Calculated properties

When the (211) surface of pseudocubic Si3P4 (P-43m) is calculated with r²SCAN (remark: may be polar), the surface energy is 1.0 J/m2. When the FeB2(210) surface (Pnma, orthorhombic) (spin polarisation off) is calculated with r²SCAN, the surface energy is 2.8 J/m2. We ran r²SCAN on the Ti2ON(001) surface (P4/mmm, tetragonal) and found that its surface energy is 1.3 J/m2. We ran r²SCAN on the RhNiLa2O6(11-1) surface (P21/c, monoclinic) and found that its surface energy is 1.5 J/m2. We ran r²SCAN on the SnCdAg2Se2S2(11-1) surface (C2, monoclinic) and found that its surface energy is 0.3 J/m2. When the (110) surface of LaVN3 (C2/m) is calculated with r²SCAN, the surface energy is 0.9 J/m2. When the chalcopyrite ZnGeAs2(101) surface is calculated with r²SCAN, the surface energy is 0.8 J/m2. When the Be4IrV(311) surface (F-43m, cubic) is calculated with r²SCAN, the surface energy is 2.8 J/m2. We ran GGA-PBEsol on the ε-InAu3(021) surface and found that its surface energy is 0.7 J/m2. When the Fe5B2(30-1) surface (C2/c, monoclinic) is calculated with r²SCAN, the surface energy is 2.7 J/m2. We ran r²SCAN on the CuRh3(10-11) surface (R-3m, rhombohedral) and found that its surface energy is 2.3 J/m2. We ran r²SCAN on the RhSbTe(110) surface (P213, cubic) and found that its surface energy is 1.1 J/m2.